Computed values

compound & space group & method & result \\
\hline
rhombohedral Sc2NiZn16 & R3m, No. 160 & DFT (r2SCAN) & CIELAB lightness 79; CIELAB red-green coordinate a* 2; CIELAB b* -2; C*ab 2 \\
La8GeAs3Se4 & R-3m & r2SCAN+rVV10 & R(450 nm) 29 %; R(550 nm) 26 %; R(633 nm) 22 %; R(650 nm) 22 % \\
Ba2MnF6 & P-3m1 & r2SCAN with spin–orbit coupling & magnetocrystalline anisotropy constant 0.019 MJ/m³; magnetic anisotropy energy (MAE) 0.016 meV per magnetic atom \\
LaAu4Zn6 & P-6m2 & DFT (r2SCAN) & volume-normalised absorption cross-section of a small spherical particle in water over 400–700 nm 21 μm²/μm³; volume-normalised absorption cross-section of a small spherical particle in water over 700–1350 nm 3.0 μm²/μm³ \\
Na2Cu3(SeO3)4·4H2O & P21/c & r2SCAN+U & net spin moment 0.00 μB/atom \\
triclinic Fe9(PO4)8 & P-1, No. 2 & r2SCAN+U & mean atoms-in-molecules (AIM) charge on Fe 1.84 e; mean atoms-in-molecules (AIM) charge on P 3.88 e; mean atoms-in-molecules (AIM) charge on O -1.49 e \\
monoclinic Ba2Sr3As4 & P21/c, No. 14 & r2SCAN+rVV10 & electron DOS effective mass 2.8 m₀; conduction-band effective DOS at 300 K 1.2e+20 cm⁻³; gap to the next-higher conduction band 0.00 eV; hole effective mass mh* 1.8 m₀; hole DOS mass mdh 3.0 m₀; effective valence band density of states (300 K) 1.3e+20 cm⁻³ \\
cubic MgHf3N4 & Pm-3m, No. 221 & DFT (r2SCAN) & R(450 nm) 16 %; R(550 nm) 50 %; R(633 nm) 52 %; R(650 nm) 60 % \\